Computed values

According to rev-vdW-DF2, the reaction Ru(Me-amd)2* → Ru(CH3NC(CH3)NCH2)(Me-amd)* + H* on Ru/Si-terminated CsCl-type RuSi(110) (Me-amd: N,N'-dimethylacetamidinate) (remark: this method puts whole depositions too far uphill) has a ΔE$_r$ (each adsorbed species calculated separately) of 0.65 eV.

At the HSE06-D3(BJ)//r2SCAN+rVV10 level, the etch step *Ga + *NH2 + HBr(g) → *Ga-Br + NH3(g) (HBr turning NH2 into NH3) on GaN(10$\bar{1}$0) with all top-layer Ga and N atoms singly terminated by NH$_2$ and H, respectively (0.99 nm² cell) (remark: not checked against measurements) shows a ΔE (separated reactants → separated products) of -1.20 eV and a reaction energy E$_{rxn}$ (separated reactants to separated products, best of the sites sampled) of -1.34 eV.

At the RPBE//rev-vdW-DF2 level, Mo(CH$_2$CHCHCH$_2$)$_3$(ads) → Mo(CH$_2$CHCHCH$_2$)$_2$(CH$_2$CHCCH$_2$)(ads) + H(ads) on the Mo(110) surface (remark: this method puts whole depositions too far uphill) shows a ΔE$_r$ (each adsorbed species calculated separately) of -0.51 eV.

According to rev-vdW-DF2, surface decomposition of SiI$_3$N(CH$_3$)$_2$* to SiI$_2$N(CH$_3$)$_2$* + I* on the Si termination of NbSi$_2$(10$\bar{1}$2) (remark: not checked against measurements) has a ΔE$_r$ (each adsorbed species calculated separately) of -1.73 eV.

At the ωB97M-V//r2SCAN+rVV10 level, the reaction O-H* + HfCp2Cl2 → O-Hf(C5H5)2Cl* + HCl (HfCp2Cl2 = dichlorobis(cyclopentadienyl)hafnium) at a full inhibitor layer of (dimethylamino)trimethylsilane (bound by SiMe3(NMe2) + H* → SiC3H9* + C2H7N; 2.8 per nm²) on a-SiO$_2$ (4.1 OH/nm²) (1.45 nm² cell) (remark: not checked against measurements; one patch of a glass that a learned potential made; the slab has a lower form) shows a final-state energy with products adsorbed, relative to reactants at infinite separation of 1.95 eV and a ΔE$_{rxn}$ (separated reactants → separated products) of 1.81 eV.

According to RPBE//rev-vdW-DF2, the reaction Co(cyclo[C(CHCH3)CHCHCHCH])(EtCp)* → Co(EtCp)* + cyclo[C(CHCH3)CHCHCHCH]* on Co(0001) (remark: this method puts whole depositions too far uphill) has a ΔE$_r$ (each adsorbed species calculated separately) of -1.75 eV.

At the r2SCAN on r2SCAN+rVV10 geometries level, the reaction La-O + H2O → La-OH + H-O of one molecule with one La-O bond in amorphous LaAlO$_3$ network (at one 2.5 Å bond picked for a low transition state, with the attacked La bonded to 6 O, and the leaving O to 1 Al and 3 La at angles of 91°, 111° and 141° to the bond) (remark: the same calculation in r2SCAN+rVV10 missed its lab check on reaction energies; a learned potential made the glass; other bonds change too; the search is unsure in glasses with a metal; the attacked bond doesn't fully break) shows an E(product) − E(empty glass) − E(free molecule) of -1.16 eV.

At the rev-vdW-DF2 on r2SCAN+rVV10 geometries level, the reaction B-O + HCl → B-Cl + H-O of one molecule with one B-O bond in borophosphosilicate glass with three B and two P to 14 Si (modelled as Si28B6P4O75) (at one 1.37 Å bond picked for a low transition state, with the attacked B bonded to 3 O, and the leaving O to 1 B and 1 Si at an angle of 127° to the bond) (remark: the same calculation in r2SCAN+rVV10 missed its lab check on reaction energies; the glass is a bond-switching model; the attacked bond doesn't fully break) shows an E(product) − E(empty glass) − E(free molecule) of 0.13 eV.

At the rev-vdW-DF2 level, the reaction CH3C* → CH2C* + H* on Ru(10-15) (remark: not checked against measurements) shows a ΔE$_r$ (each adsorbed species calculated separately) of -0.45 eV.

At the RPBE//rev-vdW-DF2 level, AlH$_3$Cl* + TiCl$_3$* -> TiHCl$_3$* + AlH$_2$Cl* on Al-terminated Al$_3$Ti (110) (remark: this method puts whole depositions too far uphill) shows a ΔE$_r$ (each adsorbed species calculated separately) of -0.51 eV.

At the optB88-vdW//rev-vdW-DF2 level, the reaction AlH2(acac)* → AlH(acac)* + H* on Al/Rh-terminated RhAl(110) (acac: acetylacetonate) (remark: this method puts whole depositions too far uphill) shows a ΔE$_r$ (each adsorbed species calculated separately) of -0.03 eV.

According to optB88-vdW//rev-vdW-DF2, ScI$_3$* + AlH$_2$* → AlH$_2$I* + ScI$_2$* on Al$_3$Sc(111) (Al/Sc termination) (remark: this method puts whole depositions too far uphill) has a ΔE$_r$ (each adsorbed species calculated separately) of 1.14 eV.